At the HISS level, a neutral boron vacancy (9-fold site) in orthorhombic MoMn<sub>2</sub>B<sub>4</sub> (#71) (cell size N<sub>atoms</sub> = 35) shows a N(E) within ~0.4 eV of E<sub>F</sub> of 0.228 states/eV per atom, a spin polarization near the Fermi level of 3.67 %, a net magnetic moment of the simulation cell (spin only) of 29.56 μ_B and a largest on-site spin moment of 3.455 μ_B. According to HSE06, a neutral platinum vacancy (site 2 of 3) in tetragonal Y<sub>2</sub>Pt<sub>4</sub>CuGe<sub>3</sub> (#115) (cell size N<sub>atoms</sub> = 30) has a N(E) within ~0.4 eV of E<sub>F</sub> of 0.403 states/eV per atom.